According to mBJ, LaTlSe$_2$ (No. 166) has a calculated E$_g$ of 1.99 eV. At the HSE12s level, GdScCu$_4$ (No. 51) shows a calculated E$_g$ of 0.00 eV. At the PBEsol level, MgPb$_2$Sn$_2$S$_5$ (No. 160) shows a calculated E$_g$ of 0.00 eV. At the HISS level, NiAs-type MgS (No. 194) shows a calculated E$_g$ of 5.08 eV. At the HSE06+D3(BJ) level, C4H5N3Se (P-1) (on the lattice of C4H5N3S) shows a calculated E$_g$ of 4.54 eV. At the HSE06 level, PbCdSSe (No. 166) shows a calculated E$_g$ of 1.10 eV. According to PBEsol, Ta$_2$Ni$_3$ (No. 129) (+0.5% biaxial strain in the (001) plane) has a calculated E$_g$ of 0.00 eV. According to WC, CsK$_2$TlCl$_4$ (No. 10) (+1.5% biaxial strain in the (010) plane, other dimensions held) has a calculated E$_g$ of 4.04 eV. According to HSE06, CrBiTe2 (R-3m) (external pressure of 1.5 GPa) has a calculated E$_g$ of 0.00 eV. At the evGW@r²SCAN level, Pb$_2$ZrSnO$_6$ (No. 25) (+1% biaxial strain in the (001) plane) (remark: doubtful: the step to a band edge, which was taken from another method's bands, may not hold here) shows a calculated E$_g$ of 3.70 eV. According to LDA, Pb$_3$CdSSe$_3$ (No. 44) has a calculated E$_g$ of 0.69 eV. According to PBEsol, YTi$_2$N$_3$ (No. 139) (+2% biaxial strain in the (001) plane) has a calculated E$_g$ of 0.00 eV. According to optB88-vdW, In3Ga3P5As (P3m1) (+1% uniaxial strain along [1-100]) has a calculated E$_g$ of 0.48 eV. At the HSE06 level, PdCo$_2$Sn$_4$ (No. 12) shows a calculated E$_g$ of 0.00 eV. According to HSE06, Rb$_5$CuO$_2$Te (No. 123) has a calculated E$_g$ of 2.17 eV. At the HSE06 level, Mo$_3$Ru$_3$AgAl (No. 25) (+1.5% shear strain between [010] and [001]) shows a calculated E$_g$ of 0.00 eV. According to HSE06+D3(BJ), HfZr$_2$S$_2$Te$_4$ (No. 8) (-1.2% biaxial strain in the (001) plane) has a calculated E$_g$ of 0.00 eV. According to r²SCAN50, Hf$_2$Ag$_2$ZnF$_{14}$ (No. 12) has a calculated E$_g$ of 2.93 eV. At the vdW-DF2 level, YPd$_5$Al$_4$ (No. 123) (+1.5% uniaxial strain along [100]) shows a calculated E$_g$ of 0.00 eV. According to SCAN0, KGeVCl6 (C2) (spins parallel) has a calculated E$_g$ of 2.96 eV. According to MS1, VGaF$_3$ (No. 221) (+2% biaxial strain in the (001) plane) has a calculated E$_g$ of 0.31 eV. According to HSEsol, RbGaBr$_6$ (No. 1) has a calculated E$_g$ of 3.37 eV. At the r²SCAN+SOC level, MgAgZn2Se4 (C2) shows a calculated E$_g$ of 0.00 eV. According to LDA, Nb$_2$MoSe$_2$Te$_4$ (No. 156) has a calculated E$_g$ of 0.00 eV. At the HSE06 level, Rb2TiWN4 (I-4) shows a calculated E$_g$ of 2.70 eV. At the r²SCAN level, Cs2YbBrCl3 (Cmmm) (remark: 4f levels left out) shows a calculated E$_g$ of 5.56 eV. According to LDA, C$_8$H$_{26}$Al$_2$N$_4$ (No. 2) has a calculated E$_g$ of 3.37 eV. According to LDA, AgAuGa2S4 (P2221) has a calculated E$_g$ of 0.51 eV. According to HSE06, Ga$_5$AlP$_2$Sb$_4$ (No. 5) (-1.6% biaxial strain in the (001) plane) has a calculated E$_g$ of 1.28 eV. According to PBEsol, Mn5Fe2Ni7 (P4/mmm) (+2.4% biaxial strain in the (001) plane) has a calculated E$_g$ of 0.00 eV. According to LDA, Hg2Ge2SeO (P21/m) (remark: doubtful: the gap is so narrow that the bands may be crossed or inverted) has a calculated E$_g$ of 0.11 eV. According to MN15, KGaTe$_2$ (No. 122) (on the lattice of AgGaTe2) has a calculated E$_g$ of 4.08 eV.